Calculated properties

[r²SCAN] Eu3HgSTe3 (R3m): D(E) averaged from about 0.2 eV below to about 0.2 eV above EF = 1.661 states/eV per atom, spin polarization P close to the Fermi level = 96.83 %, maximum local spin moment = 6.882 μB
[HSE] FeSnPb (Ima2, No. 46): D(E) averaged from about 0.2 eV below to about 0.2 eV above EF = 0.360 states/eV per atom, spin polarization P close to the Fermi level = -10.03 %, maximum local spin moment = 3.064 μB
[GGA-PBEsol] Ba2NiAl (R3m, No. 160): D(E) averaged from about 0.2 eV below to about 0.2 eV above EF = 1.075 states/eV per atom, Fermi-surface average of vF = 2.965 10⁵ m/s
[LDA] PdNb2Te6, sheet: D(E) averaged from about 0.2 eV below to about 0.2 eV above EF = 0.302 states/eV per atom
[HSEsol] cubic Laves phase LaNi2: D(E) averaged from about 0.2 eV below to about 0.2 eV above EF = 0.432 states/eV per atom
[HSE] CoNi4Cu3 (P2/m, No. 10), -1% biaxial strain parallel to (001): D(E) averaged from about 0.2 eV below to about 0.2 eV above EF = 0.265 states/eV per atom, spin polarization P close to the Fermi level = -17.49 %, maximum local spin moment = 2.193 μB
[MVS] Mg3Pd4Hg2 (P-3m1, No. 164): D(E) averaged from about 0.2 eV below to about 0.2 eV above EF = 0.334 states/eV per atom
[LDA] TiPt4Cu (F-43m): D(E) averaged from about 0.2 eV below to about 0.2 eV above EF = 0.558 states/eV per atom